Simulation summary

hybrid DFT (HSE06) gives Ge substituting for Si in TaMn2Si (space group Fm-3m) (1 in 8) (remark: doubtful: the cells may be in different spin or electronic states, so their differences needn't come from the stated change) a DOS near E_F (about ±0.4 eV) of 0.233 states/eV per atom and a maximum local spin moment of 0.729 Bohr magnetons.
hybrid DFT (HSE06) gives Sc4AsSe4 (space group I4/m) a volume of 22.3 Å^3/atom.
DFT (r2SCAN) gives C substituting for P (site 1 of 4) in GaAl5P4As2 (space group Cm) (8.33% C) a unit-cell parameter a of 14.43 Å, a unit cell dimension b of 3.851 Å, a cell length c of 9.245 Å, an average distance from the dopant site to its 4 nearest neighbors of 2.009 Å and a relative variation of the volume per atom of -2.876 %.
r²SCAN+D3(BJ) predicts that a neutral oxygen vacancy defect (site 1 of 3) in BaSe2O5 (barium diselenite) (space group C2/c, No. 15) (32-site supercell) has an average nearest-neighbor outward relaxation at the defect site of -0.329 Å and a maximum host-atom displacement of 0.356 Å.
DFT (LDA) gives a neutral copper interstitial in Cu2RbBr3 (space group Cmcm, No. 63) (24-site supercell) (remark: doubtful: the moment doesn't fit the electron count, so bands are partly filled on this k-mesh) a total spin moment m_s of the cell of 0.803 Bohr magnetons and a maximum local spin moment of 0.204 Bohr magnetons.
optB88-vdW gives the (010) surface of Ba2Se3 (space group P-1) (9.8 Å film) an ionization potential (IP) of 3.95 eV.
hybrid DFT (HSE06) gives CrNaK2F6 (space group Fm-3m, No. 225) a magnetization M of 0.30 μ_B/atom.
DFT (r2SCAN) gives CuAgBaSb2 (space group P4/nmm, No. 129) a DOS near E_F (about ±0.4 eV) of 0.327 states/eV per atom.